Computed values

Q: What does r2SCAN+SOC give for Sr$_{2}$PtZn (space group P2$_{1}$/m, #11) (remark: doubtful: it includes the strain energy of another functional's geometry)?
A: The energy of formation is -0.62 eV per atom.

Q: What does GGA-PBEsol give for substitutional Li on the Pd site in YPdZnGe$_{2}$ (space group I$\bar{4}$m2, #119) (sublattice concentration 1/5)?
A: The substitution energy is 0.71 eV.

Task: estimate the HSE06 result for Sr substituting for Sc (site 2 of 2) in Y3ScO6 (space group R-3) (1 in 4).
Answer: computed widest gap near the Fermi level 5.811 eV, computed gap between filled and empty levels 0.000 eV, net spin moment of the cell 1 μB and largest spin moment on one atom 0.070 μB

Task: estimate the r²SCAN result for Ca$_{2}$Pt$_{3}$Cu (space group R$\bar{3}$m, #166).
Answer: volume 18.0 Å³ per atom

Q: What does r2SCAN+D4 give for LuSeO$_{3}$Cl (space group Pnma, #62)?
A: The volume is 17.5 Å³ per atom.

Q: What does r2SCAN+SOC give for substitutional Bi on the Zr site in zirconium monosulfide (space group P4/nmm, #129) (sublattice concentration 1/16)?
A: The substitution energy is 3.73 eV.

Task: estimate the SCAN+rVV10 result for HfV$_{8}$Mo$_{3}$ (space group P3m1, #156).
Answer: density of states within about 0.4 eV of the Fermi level 0.775 states/eV per atom

Q: What does GGA-PBEsol give for substitutional Si on the Sb site in Cs$_{4}$Au$_{2}$AsSb (space group Amm2, #38) (sublattice concentration 1/4)?
A: The net spin moment of the cell is 1 μB and the largest spin moment on one atom is 0.187 μB.